crystal & symmetry & system & theory & remark & result \\
\hline
diamond (C) & - & Se$_\text{C}$ center, net spin 1 μB at charge -1 and 0 μB at charge -2, in a metastable form at charge -1 & HISS & such values missed their lab check & emission width at 0 K (hole capture at charge -2) 0.21 eV \\
a-Ga-Zn-O (cation ratio Ga:Zn = 1:2) & - & O atom (neighbours Ga at 1.84 Å (which has 4 O), Ga at 1.88 Å (3 O), Ga at 1.92 Å (4 O); 3.19 Å from the defect) at an O vacancy holding one H (charge 0; as H on metal; the missing O was bonded to 1 Ga and 2 Zn; nearest metals Zn at 1.2 Å, Ga at 1.7 Å, Zn at 2.5 Å, Zn at 3.3 Å and Ga at 3.4 Å) & r2SCAN meta-GGA & a learned potential made the glass; it may ionize in a larger cell; this form is never the stable one in HSE06 & net s spin on the atom (in its PAW sphere) 0.004 electrons; net p spin on the atom (in its PAW sphere) 0.036 electrons \\
a-In-Zn-O (cation ratio In:Zn = 5:1) & - & O atom (bonded to 4 In at 2.18 to 2.31 Å), defect-free, quenched sample 4 & LAK on r²SCAN geometries & such values missed their lab check; a learned potential made the glass & quadrupole coupling C_Q of ¹⁷O -0.88 MHz \\
reaction Ir(Me-amd)(CO)2* → Ir(Me-amd)(CO)* + CO* on Ir(111) precovered with 23.0 B per nm² & - & 1.61 nm² cell, Me-amd: N,N'-dimethylacetamidinate & optB88-vdW//rev-vdW-DF2 & the same calculation in rev-vdW-DF2 missed its lab check on clean surfaces' barriers; the layer has a lower arrangement that the search missed; the surface itself rearranges; the search may have missed a lower arrangement of the layer; the path may rise further; only an estimate, as no saddle converged & energy of the transition state relative to the gas-phase reactant -3.26 eV \\
Sn & I41/amd & white-tin-type structure, in shear on (010) along [100], other stresses relaxed & r2SCAN meta-GGA & - & distance between the Sn-Sn neighbours that the load stretches most (at 0% shear strain) 3.050 Å; distance between the Sn-Sn neighbours that the load stretches most (at 1.4% shear strain) 3.050 Å; distance between the Sn-Sn neighbours that the load stretches most (at 3.5% shear strain) 3.051 Å; distance between the Sn-Sn neighbours that the load stretches most (at 7% shear strain) 3.058 Å; distance between the Sn-Sn neighbours that the load stretches most (at 10.5% shear strain) 3.067 Å; distance between the Sn-Sn neighbours that the load stretches most (at 12.2% shear strain) 3.074 Å \\
amorphous In-Ga-Zn-O (In:Ga:Zn = 1:4:1) & - & In atom (bonded to 6 O; 3.85 Å from the defect) at an O vacancy (charge 0; the missing O was bonded to 1 In, 2 Ga and 1 Zn; nearest metals Ga at 1.5 Å, Zn at 1.8 Å, In at 2.3 Å, Ga at 2.8 Å and Zn at 3.1 Å) & HSE06 on r²SCAN geometries & such values missed their lab check, which had only other elements; a learned potential made the glass & quadrupole coupling C_Q of ¹¹⁵In -126 MHz \\
reaction Al(N(CH3)2)(MeCp)* → Al(MeCp)* + N(CH3)2* on Al-terminated D023-ZrAl3(110) & - & - & rev-vdW-DF2 & - & Al-N distance in the transition state (breaking bond) 3.12 Å; magnitude of the transition state's imaginary frequency (rigid slab) 31 cm-1; net Bader charge on the adsorbate in the transition state -0.76 e; zero-point correction to the forward barrier -0.02 eV \\
Rh(211): BH$_2$OC(CF$_3$)(CHC(CF$_3$)(O))* -> BHOC(CF$_3$)(CHC(CF$_3$)(O))* + H* & - & - & harmonic transition-state theory on RPBE//rev-vdW-DF2 & a lower, chelated state may have been missed & log10 of the forward rate constant in s⁻¹ (200 °C) 13.0; log10 of the forward rate constant in s⁻¹ (300 °C) 13.1; log10 of the forward rate constant in s⁻¹ (400 °C) 13.1 \\
bare monoclinic HfO2(001) & - & F atom (bonded to C) of intact adsorbed CHF3, coverage 0.95 per nm² & HSE06 ΔSCF on r²SCAN+rVV10 geometries & its lab check passed, but had no case like this; the surface is metastable, as it has a lower form; a bond of the surface opens & core-level F 1s binding energy (from the vacuum level of the adsorbate-free surface, calibrated to one measured line) 695.21 eV \\
subsurface oxygen occupying an interstitial position in W(110) & - & the most weakly bound atom of an adsorbed layer of 5.3 O atoms/nm² (3 per cell), with the others left on the surface, most stable site up to 2.15 Å deep & rev-vdW-DF2 & this method missed its lab check on pure metals; metastable, as a structure with another adatom moved lies lower & energy relative to O on the surface 4.08 eV \\
the reaction Cu(dmap)2* → Cu(CH3N(CH3)CH2CH(CH2)O)(dmap)* + H* on Al-terminated θ-CuAl2(001) precovered with 21.9 Cu per nm² & - & 1.83 nm² cell, dmap: 1-dimethylamino-2-propoxide & rev-vdW-DF2 & this method missed its lab check on clean surfaces' barriers; the layer has a lower arrangement that the search missed; the surface itself rearranges; the layer is metastable; the clean surface was searched harder than the layer & energy of the transition state less that on the clean surface, both relative to the gas 0.57 eV \\
monoclinic ZrO$_2$ & No. 14 & Ge$_\text{Zr}$–V$_\text{O}$ center, charge +1, spin 1/2, on the O site with 3 Zr at a mean 2.09 Å, about C1 symmetry, nucleus: Ge with 4 O at 1.82 to 2.09 Å, part of the defect and with the most spin & PBEsol on HSE06 geometries & this charge is never the stable one & quadrupole coupling eQVzz/h of ⁷³Ge 19.8 MHz; net spin on the atom (in its Voronoi cell) 0.415 electrons \\
galena (PbS) & - & Ru$_\text{Pb}$ center & r²SCAN+rVV10 with HSE06 band edges & spin-orbit coupling matters here, and is left out; less sure for a partly filled d or f shell; this method missed its lab check & transition level above valence band (+1/0) 0.58 eV; transition level below conduction band (+1/0) 0.23 eV \\
cubic Y$_2$O$_3$ & - & N$_\text{O}$–N$_\text{O}$ center, charge +4, C1 symmetry, local vibrational mode: the only one, mainly a stretch of N-N & RPBE at r²SCAN's lattice & its lab check passed, but had no case like this & harmonic wavenumber 2064 cm-1 \\
cubic boron monoarsenide & F$\bar{4}$3m & Cu replacing B, ground-state structure at each charge state q & r2SCAN meta-GGA & not checked against measurements & relaxation volume (charge -1, Fermi level at the valence band top) 11.2 Å³; relaxation volume (charge -1, Fermi level at the conduction band bottom) 12.3 Å³; slope of the formation energy with tensile biaxial strain in the (001) plane (charge -1, Fermi level at the valence band top, minimum over orientations) -227 meV/%; slope of the formation energy with tensile biaxial strain in the (001) plane (charge -1, Fermi level at the valence band top, maximum over orientations) -113 meV/%; slope of the formation energy with tensile strain under uniaxial stress along [110] (charge -1, Fermi level at the valence band top, minimum over orientations) -112 meV/%; slope of the formation energy with tensile strain under uniaxial stress along [110] (charge -1, Fermi level at the valence band top, maximum over orientations) -55 meV/% \\
amorphous In-Ga-Zn-O (In:Ga:Zn = 1:1:4) & - & O atom (neighbours Ga at 1.86 Å (which has 4 O), Zn at 1.93 Å (4 O), In at 2.13 Å (3 O); 2.64 Å from the defect) at an O vacancy (charge 0; the missing O was bonded to 1 In and 2 Zn; nearest metals Zn at 1.6 Å, Zn at 1.7 Å, In at 1.8 Å, Zn at 2.8 Å and In at 3.0 Å) & HSE06 on r²SCAN geometries & such values missed their lab check; a learned potential made the glass & quadrupole coupling C_Q of ¹⁷O 4.42 MHz; field-gradient asymmetry η 0.73 \\
adsorbed F atom on RuAl(110) with mixed Al–Ru termination & - & the most weakly bound atom of an adsorbed layer of 5.3 F atoms/nm² (4 per cell), with the others left on the surface, most stable site & rev-vdW-DF2 & - & height of F above the clean surface's top atoms 1.42 Å; distance from F to the nearest Al 1.92 Å; distance from F to the nearest other F of the layer 2.78 Å; Bader charge of F -0.89 e \\
N-on-O substitutional defect near the amorphous Al$_2$O$_3$/amorphous InGaZnO$_4$ heterointerface & - & 6.6 Å into the amorphous InGaZnO4 from interface 2, at a site bonded to 2 Ga + 1 In + 1 Zn, Fermi level at the VBM of amorphous InGaZnO4, against N2 molecules and O2 molecules & HISS & one site in one model; includes a wider rearrangement of the stack; not converged with the cell's size; an unsure charge correction; not checked against measurements & formation energy (charge +5) -8.77 eV; formation energy (charge +4) -5.88 eV; formation energy (charge +3) -2.63 eV \\
h-BN & - & B$_\text{N}$–Be$_\text{B}$ center, at the measured lattice, charge 0, spin 1/2, about Cs symmetry, nucleus: B with 2 N at 1.41 to 1.47 Å and 1 B at 1.59 Å, 1.59 Å from the atom with the most spin, mean of 2 alike & HSE06 hybrid DFT & in a test radical the isotropic part was over 25% off the all-electron value & isotropic ¹¹B hyperfine coupling a -22.6 MHz; axial ¹¹B hyperfine coupling b (A∥ = a + 2b) 3.40 MHz \\
the gas-phase ligand exchange Pt(CH3)2(cod) + SiCl4 → Pt(CH3)(cod)Cl + SiCl3CH3 & - & cod: 1,5-cyclooctadiene & ωB97X-D3(BJ) & - & Pt-Cl distance (new bond in the first product) 2.31 Å; Pt-Cl Mayer bond order (new bond in the first product) 0.78; Hirshfeld charge on the Pt in the first product 0.39 e; Si-C distance (new bond in the second product) 1.84 Å; Si-C Mayer bond order (new bond in the second product) 1.18; Hirshfeld charge on the Si in the second product 0.36 e \\
one additional O atom incorporated in an amorphous Ni$_{60}$Nb$_{40}$ matrix & - & in one cell, at the highest saddle of the easiest endless path, with nearby atoms Ni 1.96, Nb 2.00, Nb 2.06, Ni 2.10, Nb 2.43 Å away, without zero-point energy & RPBE on rescaled r²SCAN geometries & not checked against measurements; an unconverged hop may be higher; for H in metallic glasses such barriers are mostly above the measured ones; a learned potential made the glass & activation energy of permeation (per atom, from triplet O2 gas) -1.27 eV; activation energy of diffusion 1.43 eV \\
unfunctionalized AlN(10$\bar{1}$0) & - & ordered monolayer of the amine C12H27N (R-NH2 → RNH2*, R = dodecyl), 3.24 molecules per nm², 1 per cell & BEEF-vdW on rev-vdW-DF2 geometries & not checked against measurements; protons moved, so the layer isn't quite the equation's product & reaction energy per molecule (from the uncoated surface and the gas, negative if favourable) -3.00 eV \\
5-atom palladium cluster supported on monolayer PtSe$_2$ in the 1T phase & - & lowest form found, unreacted with the surface & r²SCAN+rVV10 & this method missed its lab check; rests on an intact structure that is metastable against reacting with the surface & binding energy per atom against isolated adatoms (positive if bound) 0.35 eV; energy to detach one atom as an isolated adatom 0.51 eV; binding energy per atom against free atoms (positive if bound) 3.07 eV; energy to split into adsorbed clusters of 3 and 2 atoms 0.80 eV \\
clean GaN(0001)-2×2 with Ga adatoms & - & reaction Zn(C2H5)2(g) → ZnC2H5* + C2H5* (dissociative adsorption; ZnC2H5 goes to the Ga rest atom and C2H5 to the Ga adatom) at an adatom and the nearest rest atom (bare Ga and bare Ga), 1.05 nm² cell & r²SCAN+rVV10 & this method missed its lab check on barriers; no saddle was found; one fragment hasn't reached its own site & activation barrier (from the start of the path) 0.00 eV \\